* orthorhombic Pd4Mg4Li2GeSb3 in Cmm2, no. 35: r2SCAN+rVV10 shear modulus 40 GPa, Young's modulus 104 GPa
* rhombohedral ordered Ba0.5Ca0.5CdSnP2 in R3m, no. 160: r2SCAN meta-GGA shear modulus 35 GPa, Young's modulus 85 GPa
* tetragonal InAgGeSe4 in I-4, no. 82: r2SCAN+rVV10 shear modulus 18 GPa, Young's modulus 47 GPa
* rhombohedral GaGeSe in R-3m, no. 166: r2SCAN+D4 shear modulus 24 GPa, Young's modulus 58 GPa
* orthorhombic tantalum oxynitride in Pbca, no. 61: r2SCAN meta-GGA shear modulus 94 GPa, Young's modulus 251 GPa
* monoclinic Cd4Si2O7F2 in P2_1/c, no. 14: r2SCAN meta-GGA shear modulus 38 GPa, Young's modulus 102 GPa
* Na2SrN6 in Immm: r2SCAN meta-GGA shear modulus 18 GPa, Young's modulus 47 GPa
* rhombohedral bismuth bromide in R-3c, no. 167: r2SCAN meta-GGA shear modulus 11 GPa, Young's modulus 28 GPa
* rhombohedral SnAuPtMg2Sb in R3m, no. 160: DFT (PBEsol) shear modulus 33 GPa, Young's modulus 87 GPa
* cubic Y4N3 in I-43m, no. 217: DFT (PBEsol) shear modulus 89 GPa, Young's modulus 215 GPa
* Sr2AlTa3O11 in R-3c: r2SCAN meta-GGA shear modulus 79 GPa, Young's modulus 209 GPa
* rhombohedral NbSc4Na3O6N2 in R-3m, no. 166: r2SCAN+rVV10 shear modulus 96 GPa, Young's modulus 235 GPa